Formula; System; Method; Remark; Result
aqueous Si-O scission with H₃PO₄ as the etching species (Si(OH)₂F-OSiH₃ cluster for SiO₂); with 1 more explicit water and 1 M etchant, adduct-forming associative path; PBE0-D3(BJ)/SMD//B3LYP-D4; "this method missed its lab check; the change with temperature is unreliable"; "log10 of the Eyring rate per bond in s⁻¹ (80 °C, 1 mol/L of etchant) 3.0; log10 of the Eyring rate per bond in s⁻¹ (160 °C, 1 mol/L of etchant) 2.9"
Ge-Ge bond cleavage in Ge(GeH₃)(OH)₂-GeH₃ (a cluster model of germanium) by OH⁻ in aqueous solution; 2 added explicit waters, c(etchant) = 1 mol/L, along the associative path; ωB97M-V/C-PCM//B3LYP-D4; "this method missed its lab check; the change with temperature is unreliable; ωB97M-V's barriers for Ge and SiGe are far above those from measured etch rates"; log10 of the Eyring rate per bond in s⁻¹ (80 °C, 1 mol/L of etchant) 5.2